{"compound": "Ba₂VSe₃F₂", "space_group": "Pnma", "method": "r2SCAN meta-GGA", "ΔH_f [eV/atom]": -2.50}
{"compound": "Co₂FeV₃(PO₄)₆", "space_group": "P1", "method": "r2SCAN+U", "ΔH_f [eV/atom]": -2.34}
{"compound": "C₆H₈CdN₆O₆", "space_group": "P2₁/c", "method": "r2SCAN+rVV10", "ΔH_f [eV/atom]": -0.58}
{"compound": "Sc2TeSe", "space_group": "R-3m", "method": "r2SCAN meta-GGA", "ΔH_f [eV/atom]": -1.55}
{"compound": "LiScNiPb", "space_group": "F4̄3m", "method": "r2SCAN meta-GGA", "ΔH_f [eV/atom]": -0.45}
{"compound": "LaRhPt₄", "space_group": "Cmmm", "method": "r2SCAN meta-GGA", "ΔH_f [eV/atom]": -0.76}
{"compound": "Cs2Pu3O8(TeO3)2", "space_group": "P-1", "method": "r2SCAN+U", "ΔH_f [eV/atom]": -2.24}
{"compound": "MnSc₂NpO₈", "space_group": "Cmmm", "method": "r2SCAN+U", "ΔH_f [eV/atom]": -3.02}
{"compound": "Rb₂TlBiO₄", "space_group": "I4̄", "method": "r2SCAN meta-GGA", "ΔH_f [eV/atom]": -1.19}
{"compound": "Fe₂CoNi₈", "space_group": "C2/m", "method": "r2SCAN meta-GGA", "ΔH_f [eV/atom]": -0.05}
{"compound": "Na₆OsO₆", "space_group": "R3̄", "method": "r2SCAN meta-GGA", "ΔH_f [eV/atom]": -1.55}
{"compound": "Sr₂AgF₆", "space_group": "P1̄", "method": "r2SCAN meta-GGA", "ΔH_f [eV/atom]": -3.23}
{"compound": "Rb3Sc2PuS6", "space_group": "C2/m", "method": "r2SCAN+rVV10", "ΔH_f [eV/atom]": -1.99}
{"compound": "Y₂Al₃Sn₄", "space_group": "Cmce", "method": "r2SCAN meta-GGA", "ΔH_f [eV/atom]": -0.30}
{"compound": "La₂RhIr₃P₄", "space_group": "P4̄m2", "method": "r2SCAN meta-GGA", "ΔH_f [eV/atom]": -1.17}
{"compound": "CuTi(PO₄)₂", "space_group": "P2₁/m", "method": "r2SCAN+U", "ΔH_f [eV/atom]": -2.43}